Calculated properties

[r²SCAN] Al1 C4 Zr6 [Cmcm, orthorhombic]: volume per atom = 15.4 Å³/atom
[r2SCAN + SOC] B1 Fe1 Nb1 [Pnma, orthorhombic]: magnetic anisotropy constant K = 0.72 MJ/m³, magnetocrystalline anisotropy energy = 0.15 meV per magnetic atom, magnetocrystalline anisotropy field μ₀H_A = 2.7 T, magnetic hardness parameter κ = 1.43, theoretical (BH)_max = 89 kJ/m³, magnetization due to electron spin = 0.67 T
[r²SCAN] YBi2O4F [P4/mmm]: O 2p PDOS per atom integrated over occupied states = 5.0, occupied O 2p band centre relative to the VBM = -2.26 eV, F 2p PDOS per atom integrated over occupied states = 5.7, occupied F 2p band centre relative to the VBM = -1.80 eV
[r2SCAN+U] PbCu2(SeO3)3 [P-1]: volume per atom = 14.3 Å³/atom